Computed values

Formula; Space group; Method; Result
trigonal ScBaNaF6; No. 163; r²SCAN; energy spacing of the two uppermost valence bands 0.00 eV
tetragonal Ag2NaBr3; No. 139; r²SCAN+rVV10; hole effective mass m_h* in the (001) plane 0.43 m0
Cu2ScSe3; C2/m; r²SCAN; "average volume of copper atoms by Bader partitioning 13.9 Å³; average volume of scandium atoms by Bader partitioning 10.7 Å³; average volume of selenium atoms by Bader partitioning 29.1 Å³"
rhombohedral Sn8Sb3; No. 166; r²SCAN+rVV10; "Im ε_inter at ħω = 3 eV 4.3; Im ε_inter at ħω = 5 eV 3.8"
triclinic C30H22; No. 2; r²SCAN+rVV10; computed band-gap energy 3.18 eV
triclinic C18H12N2O4; No. 2; r²SCAN+rVV10; "distance to the convex hull 294 meV atom⁻¹; cohesive energy per atom 5.34 eV/atom; crystal density 1.47 g/cm^3"
trigonal NiKRbH6; No. 156; r²SCAN with spin–orbit coupling; "spin-orbit-induced spin splitting in the valence band 3 meV; conduction band spin-splitting energy 1 meV"
BiAlOsO6; P312; r²SCAN; magnitude of the Os spin magnetic moment with spin-orbit coupling 0.76 μB
monoclinic Y3SbO3; No. 12; r²SCAN; "m*_DOS (electrons) 6.5 m0; conduction band effective density of states N_c at 300 K 4.2e+20 cm^-3; energy of the next conduction band above the lowest one 0.27 eV; hole mass 0.34 m0; hole DOS effective mass 1.4 m0; effective density of states in the valence band at 300 K 4.3e+19 cm^-3"
tetragonal In4NbMg2; No. 139; r²SCAN; "ε_1 at 633 nm 8.5; absorptive part ε_2 of the complex permittivity for 633 nm light 18"
rhombohedral Fe3Nb; No. 166; r²SCAN; "shortest Fe–Fe distance 2.40 Å; Nb–Fe nearest-neighbor distance 2.76 Å"
monoclinic MnCuTlTeSe2; No. 11; r²SCAN; "6s-projected electron count per Tl site in the occupied bands 1.9; centroid of the occupied Tl 6s PDOS (E_F = 0) -5.11 eV; 6p-projected electron count per Tl site in the occupied bands 1.0; 3d-projected electron count per Cu site in the occupied bands 9.7; centroid of the occupied Cu 3d PDOS (E_F = 0) -2.50 eV; 3d-projected electron count per Mn site in the occupied bands 5.4"
tetragonal ZrBiSi2O8; No. 119; r²SCAN; "principal EFG component V_zz at the Bi site 3.43 ×10²¹ V/m²; quadrupole asymmetry parameter for bismuth 0.00; Bi quadrupolar coupling magnitude 35.0 MHz; highest Bi NQR frequency 5.83 MHz; principal EFG component V_zz at the Zr site 0.16 ×10²¹ V/m²; quadrupole asymmetry parameter for zirconium 0.00"
orthorhombic YbTm2S4; No. 62; r²SCAN; "shear modulus 39.8 GPa; Young's modulus of elasticity 101 GPa; Poisson's coefficient ν 0.27; crystal density 6.77 g/cm^3; bulk modulus −V(∂P/∂V) 73.5 GPa; A_U 0.44"
tetragonal FeFr4SbCl12; No. 123; r²SCAN+U+rVV10; "Sb quadrupolar coupling magnitude 6.42 MHz; highest Sb NQR frequency 1.93 MHz"
VIr2Zn2; Cmmm; r²SCAN; resistivity–mean free path product along the worst axis 13.3 ×10⁻¹⁶ Ω m²
Rb2NiF4; I4/mmm; HSE; computed minimum direct energy gap 6.29 eV
tetragonal Al8Mn4Ca; No. 139; r²SCAN; mean atomic volume 16.0 Å3/atom
triclinic Ni9ZnO10; No. 2; r²SCAN+U; "elastic stiffness constant C45 2.4 GPa; elastic stiffness constant C46 9.3 GPa; elastic stiffness constant C56 -4.5 GPa"
triclinic Cu2MnV3P6O24; No. 1; HSE; computed minimum direct energy gap 0.08 eV
tetragonal InNbTa; No. 107; r²SCAN; "average partial charge on tantalum by Bader partitioning 0.17 e; average partial charge on niobium by Bader partitioning 0.29 e; average partial charge on indium by Bader partitioning -0.46 e"
monoclinic SrMnP2O8; No. 12; r²SCAN+U; effective mass of electrons 18.00 m0
Hf3Pt4; R-3; r²SCAN; "5d-projected electron count per Hf site in the occupied bands 2.9; centroid of the occupied Hf 5d PDOS (E_F = 0) -3.36 eV; 5d-projected electron count per Pt site in the occupied bands 8.9; centroid of the occupied Pt 5d PDOS (E_F = 0) -4.00 eV"
rhombohedral PaHICl; No. 160; r²SCAN+rVV10; charge-current spin polarization P_j 100 %
tetragonal CeBaK2F8; No. 119; r²SCAN shifted to the HSE06 gap; "refractive index n (λ → ∞) 1.53; high-frequency dielectric constant 2.33; n(589 nm) 1.55; Δn (long-wavelength limit) 0.007; optical anisotropy Δn (589 nm) 0.008; Abbe number V_d 37"
cubic SmLiCs2Br6; No. 225; r²SCAN+rVV10; formation energy -2.09 eV/atom
orthorhombic ZnCuRuMg; No. 47; r²SCAN; "elastic stiffness constant C11 189 GPa; elastic stiffness constant C12 127 GPa; elastic stiffness constant C13 98.3 GPa; elastic stiffness constant C22 221 GPa; elastic stiffness constant C23 83.4 GPa; elastic stiffness constant C33 213 GPa"
orthorhombic Er4O3Br4; No. 25; r²SCAN+rVV10; mean atomic volume 21.0 Å3/atom
orthorhombic Ag5F; No. 65; r²SCAN; "average partial charge on silver by Bader partitioning 0.15 e; average partial charge on fluorine by Bader partitioning -0.76 e"
VWCr2; Fm-3m; r²SCAN; "N(E_F) with SOC 0.51 per eV per atom; spin-orbit-corrected cohesive energy E_coh 4.75 eV/atom"
cubic Co4Ca3P4; No. 217; r²SCAN; "elastic stiffness constant C11 239 GPa; elastic stiffness constant C12 67.1 GPa; elastic stiffness constant C44 68.3 GPa"
BaNiPdSn2; I-4m2; r²SCAN; DOS at the Fermi level 0.67 per eV per atom